DFT results

1. MoHfO4 (space group I4_1md, no. 109): DFT (r2SCAN) atomic volume 12 Å^3/atom
2. AlCo16Nb16Ge12Si3 (space group I-43m, no. 217): DFT (r2SCAN) G 105 GPa, Young's modulus (Y) 268 GPa
3. ZnIBr (space group Pmmn, no. 59), Li on the Zn site (Li_Zn): derived from HSE06, and from the study of a defect (r2SCAN+rVV10, against HSE06's band edges, with one trapped carrier's self-interaction removed) ΔE between dopant acceptor level EA and nearest band edge 0.91 eV
4. PaNaO3 (space group P4/nmm, no. 129), (103) surface: r2SCAN+rVV10 surface energy 0.7 J/m2